Calculated properties

C2 Ga1 Ti4 in Cmcm | r²SCAN | hydrogen adsorption energy minus nitrogen adsorption energy with the r2SCAN meta-GGA functional: 1.43 eV
YHf3N4 in P63/mmc | r²SCAN (remark: +1.48 eV and −0.83 eV on other faces) | hydrogen adsorption energy minus nitrogen adsorption energy with the r2SCAN meta-GGA functional: -0.021 eV